{"formula": "4H-silicon carbide", "case": "Pb substituting for C, 4H, hexagonal carbon site, neutral charge state, defect density 1e20 cm⁻³", "xc": "HSE06 (partly with r2SCAN force constants) + T-matrix and Boltzmann transport", "remark": "the same calculation in r2SCAN missed its lab check; from a small supercell, whose images affect the defect strongly", "avg. phonon-defect relaxation rate 1/τ_def (f = 2 THz) [ns⁻¹]": 11, "avg. phonon-defect relaxation rate 1/τ_def (f = 3 THz) [ns⁻¹]": 1100, "avg. phonon-defect relaxation rate 1/τ_def (f = 4 THz) [ns⁻¹]": 120, "avg. phonon-defect relaxation rate 1/τ_def (f = 6 THz) [ns⁻¹]": 49, "avg. phonon-defect relaxation rate 1/τ_def (f = 8 THz) [ns⁻¹]": 120, "avg. phonon-defect relaxation rate 1/τ_def (f = 12 THz) [ns⁻¹]": 120}